Q: What does DFT (r2SCAN) give for RuPtAs₆ (C2/m, monoclinic)?
A: The formation enthalpy is -0.4 eV atom⁻¹.

Q: What does DFT (r2SCAN) give for Ta₃RhAl₂C (Fd3̄m, cubic)?
A: The formation enthalpy is -0.8 eV atom⁻¹.

Task: estimate the DFT (r2SCAN) result for Ni2InS3 (P-3m1).
Answer: formation enthalpy -0.5 eV atom⁻¹

Task: estimate the DFT (r2SCAN) result for Li3CuNp2S6 (C2/m).
Answer: formation enthalpy -1.5 eV atom⁻¹

Q: What does DFT (r2SCAN) give for Rb₂KOsO₄ (I4/mmm, tetragonal)?
A: The formation enthalpy is -1.5 eV atom⁻¹.

Q: What does DFT (r2SCAN) give for La2CoPd3As4 (P-4m2)?
A: The formation enthalpy is -0.9 eV atom⁻¹.

Task: estimate the r2SCAN+rVV10 result for KReH2Cl8 (P-1).
Answer: formation enthalpy -1.0 eV atom⁻¹

Task: estimate the DFT (r2SCAN) result for Pd₃Pt₂Cu₄ (C2/m, monoclinic).
Answer: formation enthalpy -0.1 eV atom⁻¹

Task: estimate the r2SCAN+rVV10 result for Rb₂PbBi₂ (C2/m, monoclinic).
Answer: formation enthalpy -0.4 eV atom⁻¹

Task: estimate the DFT (r2SCAN) result for Mg₂Au₈Sb (C2/m, monoclinic).
Answer: formation enthalpy -0.2 eV atom⁻¹

Q: What does r2SCAN+rVV10 give for Sn₂TeSe₃ (Pmn2₁, orthorhombic)?
A: The formation enthalpy is -0.4 eV atom⁻¹.

Task: estimate the r2SCAN+U result for LiLaNp₂O₈ (Cmmm, orthorhombic).
Answer: formation enthalpy -3.0 eV atom⁻¹